TASK run on an O vacancy near the interface of amorphous Al2O3 on monolayer WSe2, 3.8 Å into the amorphous Al2O3 from interface 2, at a site bonded to 3 Al (remark: one site in one model; one charge is only metastable; a nearby site is lower; a lower state of another sort isn't counted; not converged with the cell's size; a lower structure may be missing; the same calculation in HSE06 missed its lab check) finished: trap energy above the valence band of 1L WSe2, +2/0 transition = 1.74 eV
harmonic transition-state theory on RPBE//rev-vdW-DF2 run on surface reaction H2O_ads → OH_ads + H_ads on Mo(321) with 9.0 × 10¹⁴ cm⁻² of preadsorbed CO, in-plane cell area 1.11 nm² (remark: the layer rearranges into a higher form than its reference, and a lower one may exist; the layer has a lower arrangement that the search missed; the search may have missed a lower arrangement of the layer) finished: log10(k_1/s⁻¹), forward step, T = 200 °C = 3.3, log10(k_1/s⁻¹), forward step, T = 300 °C = 5.0, log10(k_1/s⁻¹), forward step, T = 400 °C = 6.3
PW6B95-D3(BJ)//ωB97X-D3(BJ) run on post-reaction complex for the gas-phase ligand metathesis Mo(CH2CHCH2)4 + Si2H6 → MoH(CH2CHCH2)3 + CH2CHCH2SiH2SiH3, singlet state (remark: not checked against measurements) finished: 298 K enthalpy referenced to the isolated reactants = -13.9 kJ mol⁻¹
r²SCAN ΔSCF on r²SCAN+rVV10 geometries run on F-terminated Si(100)-(2×1) (one F per dimer atom), Al atom (bonded to 2 C and Cl, and to F of the surface) of intact adsorbed AlMe2Cl, surface coverage 0.85 nm⁻² (remark: not checked against measurements; at best metastable, as a reacted form is lower) finished: shift in Al 2p3/2 binding energy from that of Al bonded to 2 C and Cl in gas-phase dimethylaluminum chloride (DMAC) = -0.91 eV, aluminum 2p3/2 initial-state core-level shift relative to Al bonded to 2 C and Cl in gaseous AlMe2Cl = 0.53 eV, ΔBE_final(Al 2p3/2) vs. gas-phase AlMe2Cl, Al with 2 C and Cl neighbours = -1.44 eV
PBEsol ΔSCF on r²SCAN geometries run on wurtzite aluminium nitride (P63mc), S-Mg pair (SN–MgAl), charge 0, atom: Al with 3 N at 1.85 to 1.87 Å and 1 S at 2.19 Å, 2.2 Å from the defect (remark: such values missed their lab check, which had only other elements) finished: Al 2p core-level shift (CLS) referenced to the ideal bulk crystal = 0.18 eV
RPBE run on boundary diffusion of H in hcp Ru along the (10-13)[1-210] symmetric tilt boundary (remark: the same calculation in r2SCAN missed its lab check) finished: substitutional H energy relative to the most stable H site there = 1.68 eV, relative energy of interstitial H, referenced to the most stable H state there = 0.00 eV
r²SCAN+rVV10 run on a-InGaZnO4 terminated by OH at an areal density of 6.9 nm⁻², band of the antisymmetric Si-Cl stretch of Cl bonded to Si (2 modes per cell) at the reacting site after the step O-H* + O-Si(SiCl3)Cl2* → (O)2Si(SiCl3)Cl* + HCl (earlier: Si2Cl6 binds at O-H and loses Cl as HCl; SiCl3 = trichlorosilyl), in-plane cell area of 1.2 nm² (remark: one small patch, and a learned potential made the glass; the product may have lower forms) finished: mean bond length ⟨r⟩ of the stretching bonds = 2.048 Å, bond-projected interatomic force constant in Cartesian coordinates = 14.9 eV/Å², share of the assigned vibration in the band = 71 %
HSE06 on r²SCAN geometries run on In-Ga-Zn oxide (amorphous, 4:2:3 metal atomic ratio), O atom (bonded to 1 In, 1 Ga and 1 Zn; 3.03 Å from the defect) at interstitial H (charge -1; as a hydroxyl; nearest metals Zn at 2.4 Å, In at 2.7 Å, In at 2.8 Å, In at 2.8 Å and Ga at 3.4 Å) (remark: such values missed their lab check; a learned potential made the glass; it may ionize in a larger cell; metals trap two of the electrons, and in HSE06 such forms are almost never as stable as charge +1; includes a lasting rearrangement of the glass) finished: C_Q(¹⁷O) = 3.16 MHz
optB86b-vdW on r²SCAN geometries run on cubic AlMo3 (Pm-3n), Ge diffusion by exchange with a vacancy, starting from Ge_Mo + V_Mo, lowest-energy pair with Ge moved to the Al site (remark: not checked against measurements; an upper bound; activation energies built on it missed their lab check) finished: 3D migration barrier = 3.06 eV, peak energy of the highest impurity–vacancy exchange step, measured from the most strongly bound impurity–vacancy pair = 1.92 eV
r2SCAN run on Mn substituting for Al at the Σ11 (113)[1-10] symmetric tilt grain boundary in L12 Al3Sc, one solute atom per 1.11 nm² (remark: not checked against measurements) finished: change in ideal work of separation per segregant atom, Rice-Wang thermodynamic model, segregant at its most favourable site on either fracture surface (negative if embrittling) = 0.10 eV, change in the Griffith work of interfacial separation due to the solute (most stable site on either fracture surface) = 0.01 J/m2, free-surface segregation energy ΔE_seg^FS in Al3Sc, relative to the solute on a substitutional bulk site, for the most stable site on either fracture surface (negative = segregation favored) = 0.01 eV
transition-state theory on RPBE//r²SCAN+rVV10 run on amorphous Si3N4 with 4.3 NH2 and 4.3 NH per nm², etch step (*N)2SiF2 + HF(g) + HF(g) → (*N)SiF3 + *NH + HF(g) (HF breaking the Si-N back bond, with a second HF as the proton's relay; once the site has reacted with 1 HF), at the Si that starts bonded to F at 1.59, F at 1.61, N at 1.73 and N at 1.75 Å, whose 1.73 Å bond breaks, 1.16 nm² cell (remark: r2SCAN+rVV10 missed its lab check on barriers; a higher saddle may lie on the way; a proton is already shared or passed in the adsorbed state; its edge-sharing tetrahedra may be unusually reactive; one patch of a glass that a learned potential made; one site of one small amorphous model; the surface is metastable, as it has a lower form) finished: base-10 logarithm of the first-order rate constant in s⁻¹ for reaction of the adsorbed reactant at 25 °C = -14.7, base-10 logarithm of the first-order rate constant in s⁻¹ for reaction of the adsorbed reactant at 250 °C = -3.0, base-10 logarithm of the first-order rate constant in s⁻¹ for reaction of the adsorbed reactant at 600 °C = 3.2
r²SCAN+rVV10 run on β-ZrF4(100) with one ZrF4 adunit, reaction Zr(OiPr)3* + F* → ZrF(OiPr)3(g) at the added Zr atom (originally bonded to 6 F), surface area of 1.54 nm² per cell (remark: not checked against measurements) finished: energy change on desorption of the etch product = 2.85 eV
r²SCAN+rVV10 run on extra oxygen atom in an interstitial position near the boundary between HfO2 (amorphous) and MoS2 (monolayer), 0.1 Å into the monolayer MoS2 from interface 2, bonded to 3 Hf at charge +2, bonded to 3 Hf at charge -2 (remark: one site in one model; shallow levels aren't counted; includes a wider rearrangement of the stack; the defect moves or rebonds away from this site; a charge that is stable in HSE06 wasn't tried in r2SCAN; its depth differs with its charge) finished: stable charge state with the Fermi level at the VBM of monolayer MoS2 = 0.00 e, thermodynamically stable charge state q at E_F = E_c of monolayer MoS2 = -2 e
r²SCAN on HSE06 geometries run on monoclinic hafnium(IV) oxide, Zr-W pair (ZrHf–WHf), charge +1, spin 1/2, about C1 symmetry, nucleus: O with 1 W at 1.91 Å and 2 Hf at 2.15 to 2.19 Å, 1.91 Å from the atom with the most spin (remark: in a test radical the isotropic part was over 25% off the all-electron value) finished: ¹⁷O hyperfine coupling (A_xx + A_yy + A_zz)/3 = -0.09 MHz, ¹⁷O dipolar hyperfine coupling T (A∥ = a_iso + 2T) = -5.77 MHz
HISS run on P on Si's site with added H near the interface of nitrided SiO2 on the polar faces of 4H-SiC, 0.7 Å into the 4H-SiC from interface 1, the Si face, (0001), of 4H-SiC against nitrided SiO2 (remark: one site in one model; shallow levels aren't counted) finished: thermodynamically stable charge state with E_F at the 4H-SiC valence band maximum = 2 e, defect charge state with the Fermi level at the conduction band edge of 4H-SiC = 0.00 e
HSE06 run on hafnium zirconate (Pc), vacancy-W pair (VZr–WHf), polar orthorhombic phase, Hf and Zr in alternate (001) planes, charge -3, spin 1/2, about C1 symmetry, nucleus: Zr with 7 O at 2.03 to 2.26 Å, 3.75 Å from the atom with the most spin (remark: hardly checked against measurements for such a metal; the isotropic part is numerically unsure by about 3 MHz; the isotropic part lacks core polarization) finished: A(⁹¹Zr) principal value (smallest in magnitude) = -5.60 MHz, intermediate-magnitude principal value of the ⁹¹Zr hyperfine tensor = -5.76 MHz, ⁹¹Zr hyperfine interaction tensor eigenvalue of greatest magnitude = -8.25 MHz
HSE06 on r²SCAN+rVV10 geometries run on planar-constrained hexagonal h-GaN with 25% of the cations replaced by Nd, stress-free, Ga36Nd12N48 SQS supercell, one configuration (remark: not checked against measurements) finished: energy relative to the wurtzite phase = 360.7 meV per formula unit
HSE06 on r²SCAN geometries run on In-Ga-Zn oxide (amorphous, 3:1:1 metal atomic ratio), O atom (of a hydroxyl; neighbours Zn at 2.10 Å (which has 3 O), In at 2.30 Å (6 O), In at 2.36 Å (6 O); H at 0.981 Å; 0.98 Å from the defect) at interstitial H (charge -1; as a hydroxyl; nearest metals In at 2.6 Å, Zn at 2.8 Å, In at 2.8 Å, In at 2.9 Å and In at 3.0 Å) (remark: such values missed their lab check; a learned potential made the glass; it may ionize in a larger cell; metals trap two of the electrons, and in HSE06 such forms are almost never as stable as charge +1; includes a lasting rearrangement of the glass) finished: C_Q(¹⁷O) = -5.70 MHz, electric-field-gradient (EFG) asymmetry η = 0.30
ωB97M-V/SMD//B3LYP-D4 run on first reaction intermediate formed when the HF2⁻ ion cleaves the Ta-O bond of TaO(OH)2-OTaO(OH)2 (a model cluster for Ta2O5) in aqueous solution, no further explicit waters, etchant at 1 mol/L, a path on which the metal first binds the new group; at this point: with the bond whole and a new group other than water on the metal finished: Ta–O(leaving group) Wiberg bond index = 0.76, IAO partial charge of the central Ta = 2.00 e, q_IAO(leaving O) = -0.83 e, WBI of the newly formed Ta–F bond = 0.65
r2SCAN run on O vacancy occupied by a single H atom in amorphous In-Mg-Zn-O (In:Mg:Zn = 3:1:2), q = -1, H–Zn = 1.62 Å, H–Mg = 2.10 Å, nearest O at 2.53 Å from H (remark: a learned potential made the glass; this method's wavenumbers just missed their lab check) finished: highest-frequency H vibrational mode (harmonic) = 1599 1/cm, Bader charge of the hydrogen atom = -0.53 e
rev-vdW-DF2 run on reaction Ti(CH3)Cp2* → Ti(CH3)(Cp)* + (Cp)* on N/Ti-terminated TiN(100) (remark: this method puts whole depositions too far uphill) finished: reaction energy with each species adsorbed separately = -0.07 eV
r²SCAN+rVV10 run on MoO2Cl2 adsorbed on InP(100)-(2×2), ending in P dimers with one H each, coverage 0.72 per nm², intact finished: slab deformation energy = 0.23 eV, adsorbate contribution to the deformation energy = 1.00 eV, interaction energy of adsorbate and substrate frozen in their adsorbed geometries = -2.35 eV, nonlocal vdW term of the adsorption energy = -0.35 eV, ZPE change on adsorption = 0.00 eV, top harmonic vibrational wavenumber of the adsorbate = 1000 1/cm
LAK ΔSCF on r²SCAN geometries run on In-Ga-Zn oxide (amorphous, 1:1:4 metal atomic ratio), Zn atom (neighbours O at 1.90 and 1.92 Å; H at 1.60 Å; nearest metal Zn at 2.98 Å; 1.6 Å from the defect) at an O vacancy with one H 3.0 Å away (charge -1; as H on metal; the missing O was bonded to 1 In and 2 Zn; the metals nearest to the vacant site are In at 1.5 Å, Zn at 1.7 Å, Zn at 2.6 Å, Ga at 3.1 Å and Zn at 3.1 Å) (remark: not checked against measurements; a learned potential made the glass; metals trap two of the electrons, and in HSE06 such forms are almost never as stable as charge +1; without the cell's charged background, about 0.2 eV higher per unit of positive charge) finished: Zn 2p BE shift vs. mean Zn BE of the defect-free film = 0.33 eV
r2SCAN run on wurtzite gallium mononitride, N-Sc pair (N_i–Sc_Ga), charge 0, C1 but nearly Cs symmetry, atom: the defect's N, with 1 N, 1 Ga and 1 Sc as neighbours finished: largest wavenumber from the one-atom partial Hessian (rest of the lattice frozen) = 1046 1/cm, ν̃_E (intermediate-stiffness axis, all other atoms fixed) = 654 1/cm, single-atom vibrational frequency in the softest direction with all other atoms frozen = 144 1/cm